{"formula": "the reaction SiH2Cl2* → SiHCl2* + H* on Co/Si-terminated CoSi(100)", "xc": "harmonic transition-state theory on RPBE//rev-vdW-DF2", "remark": "it probably has a faster way to split", "log10 of the forward rate constant in s⁻¹ (200 °C)": 10.4, "log10 of the forward rate constant in s⁻¹ (300 °C)": 10.9, "log10 of the forward rate constant in s⁻¹ (400 °C)": 11.3, "log10 of the backward rate constant in s⁻¹ (300 °C, per site at unit coverages)": 10.9, "log10 of the reaction probability per collision from the gas (300 °C)": -0.3}
{"formula": "surface reaction CH3CH2CH2CH_ads → CH3CH2CH2C_ads + H_ads on single-crystal Ir(111)", "xc": "harmonic transition-state theory on RPBE//rev-vdW-DF2", "remark": "the saddle is mainly another motion than the bond's breaking", "log10 of the forward rate constant in s⁻¹ (200 °C)": 11.8, "log10 of the forward rate constant in s⁻¹ (300 °C)": 11.9, "log10 of the forward rate constant in s⁻¹ (400 °C)": 12.0, "log10 of the backward rate constant in s⁻¹ (300 °C, per site at unit coverages)": 2.6}